Computed values

TiN [Fm3̄m, No. 225], K-for-Ti substitution
functional: optB86b-vdW on r²SCAN geometries
remark: not checked against measurements
solution energy (against bulk K and bulk Ti): 6.80 eV

the reaction MoF6* + SiCl3* → MoF5* + SiCl3F* on Si-terminated hexagonal MoSi2(10-11)
functional: r²SCAN+rVV10//rev-vdW-DF2
remark: the same calculation in rev-vdW-DF2 missed its lab check; the surface itself rearranges; only an estimate, as no saddle converged; further bonds break past the saddle
activation barrier from the separately adsorbed reactants: 1.13 eV